Within PBEsol ΔSCF on r2SCAN+rVV10 geometries, a C atom (in CH3; bonded to 3 H, and to Si of the surface) of the adsorbed product of the step AlMe2(OiPr) → AlMe(OiPr)* + Me* on clean β-Si₃N₄(0001) surface (areal coverage of 0.67 per square nanometer) (remark: not checked against measurements; the surface is metastable, as it has a lower form; the product may have lower forms) is found to have a ΔEB(C 1s) relative to gaseous Me2AlOiPr (reference C bound to 3 H and Al) of -0.60 eV.